compound; symmetry; system; theory; result
monoclinic In5Ga2N7; No. 4; -; DD-RSH-CAM with spin-orbit coupling; calculated excess of the least direct gap over the band gap by DD-RSH-CAM 0.00 eV
Ca3Os4Si4; I4/mmm; -; DFT-r2SCAN; "density 8.00 g/cm³; energy above competing phases 5 meV/atom; cohesive energy 5.77 eV/atom; states at Fermi level 0.36 per eV per atom"
V6Cd3C4; P-31m; -; DFT-r2SCAN; volume 12 Å³ per atom
tetragonal SrPdF4(100); No. 140; -; DFT-r2SCAN; ionization potential 6.6 eV
Ca3Sc4O9; C2/m; -; DFT-r2SCAN; net moment 0.0 μB per atom
reidite-type hafnium silicate; -; -; G₀W₀@r2SCAN (with r2SCAN's spin-orbit coupling added); "calculated least direct gap by G0W0 with spin-orbit coupling 7.69 eV; calculated excess of the least direct gap over the band gap by G0W0 with spin-orbit coupling 0.16 eV"
Zr6Pd16Si7; R3m; -; DFT-r2SCAN; bulk modulus 173 GPa
trigonal GeSb4Te4; No. 164; -; r2SCAN+rVV10; net moment 0.0 μB per atom
trigonal Sr2NdN2Cl; No. 164; -; vdW-DF-cx; "density 5.23 g/cm³; energy above competing phases 26 meV/atom"
orthorhombic CaAlO(BO3); No. 37; -; DFT-r2SCAN; "density 2.61 g/cm³; energy above competing phases 10 meV/atom; cohesive energy 6.46 eV/atom"
Hf3GeSi5; F222; -; DFT-r2SCAN; "shear modulus 108 GPa; Young's modulus 256 GPa"
Sc2Hf3N6; C2/m; (001) surface; r2SCAN+rVV10; surface energy 0.7 J/m²
orthorhombic Cs15Ca16CrI16Br32; No. 42; -; r2SCAN0; energy of formation -2.2 eV per atom
monoclinic YBiO4(111); No. 13; on: anion; DFT-r2SCAN; adsorption energy of H on an anion -2.40 eV
orthorhombic OsW23N48; No. 21; -; r2SCANh; volume 21 Å³ per atom
orthorhombic YHf2ZrN5; No. 63; -; DFT-r2SCAN; bulk modulus 217 GPa
orthorhombic Ni2SiO4 (nickel orthosilicate); No. 62; -; DFT-HSE06; net moment 0.0 μB per atom
orthorhombic GdSc23Te12Se24; No. 25; -; r2SCANh; band gap by r2SCANh 1.43 eV
trigonal Ti2Mo7CuGe5C6; No. 157; -; DFT-r2SCAN; volume 13 Å³ per atom
rhombohedral MnFe3N4; No. 160; -; DFT-r2SCAN; net moment 0.0 μB per atom
triclinic Cu2Mo4O13(1-10); No. 2; -; DFT-r2SCAN; surface energy 0.3 J/m²
rock-salt BaTe; Fm-3m; atoms: as cut; G₀W₀@r2SCAN; calculated band gap by G0W0 3.02 eV
monoclinic Ac3BiS3; No. 9; -; r2SCAN+rVV10; bulk modulus 60 GPa
tetragonal YPt5In2; No. 139; -; DFT-r2SCAN; volume 17 Å³ per atom
CoNiSn3; Pnma; -; DFT-r2SCAN; energy of formation 0.0 eV per atom
monoclinic Rb3PbLa4Ta5O21; No. 11; -; DFT-r2SCAN; "density 6.61 g/cm³; energy above competing phases 45 meV/atom; cohesive energy 6.63 eV/atom"
monoclinic LuWO4; No. 13; -; r2SCAN+U; bulk modulus 177 GPa
monoclinic W2Te2SeS; No. 14; -; r2SCAN+rVV10; "shear modulus 32 GPa; Young's modulus 79 GPa"
Ba3BeO3(O2); P21; -; DFT-PBEsol; energy of formation -2.4 eV per atom
brannerite-type zinc metavanadate; No. 12; -; r2SCAN+U; "shear modulus 38 GPa; Young's modulus 95 GPa"
orthorhombic MnFeOs3(001); No. 63; slab: large; DFT-r2SCAN; "adsorption energy of N by r2SCAN -1.21 eV; adsorption energy of O by r2SCAN -0.78 eV; adsorption energy of N less that of O by r2SCAN -0.43 eV"
tetragonal BaSrBiScO6; No. 82; -; DFT-HSE06; calculated least direct gap 3.52 eV